Calculated properties

crystal  system  theory  remark  (+3/+2) charge transition level above the VBM of monoclinic HfO₂ [eV]  (+3/+2) defect level below E_C of monoclinic HfO₂ [eV]  defect level (+3/+2) above E_V of a-SiO₂ [eV]  energy from the +3/+2 transition level up to the amorphous SiO₂ CBM [eV]  (+2/+1) charge transition level above the VBM of monoclinic HfO₂ [eV]  (+2/+1) defect level below E_C of monoclinic HfO₂ [eV]
interstitial-type Hf defect near the interface of a monoclinic HfO₂(001) layer on non-crystalline SiO₂  1.1 Å inside a-SiO₂ from interface 2, O coordination number 5 (q = +4) and 6 (q = -2)  HSE  one site in one model; a metastable level; includes a wider rearrangement of the stack; the defect moves or rebonds away from this site; this method missed its lab check  2.47  3.21  3.08  4.39  4.62  1.07